Computed values

Task: estimate the RPBE result for Ta solute at the Σ7(321)[-111] STGB of fcc Ir (0.83 nm² per solute atom) (remark: the same calculation in r2SCAN missed its lab check).
Answer: segregation energy at the most stable site, relative to a substitutional site in bulk Ir (negative = favorable segregation) -0.16 eV